We ran PBEsol ΔSCF on r2SCAN+rVV10 geometries on a B atom (bonded to 3 F, and to O of the surface) of intact adsorbed BF3 on hydroxylated (001) face of anatase-phase TiO<sub>2</sub> bearing 4.7 terminal OH groups per square nanometer (coverage = 0.78/nm2) (remark: its lab check passed, but had no case like this; the real surface's full reconstruction is left out) and found that its B 1s BE (vs. E<sub>vac</sub> of the adsorbate-free surface, one-point calibration to experiment) is 199.12 eV.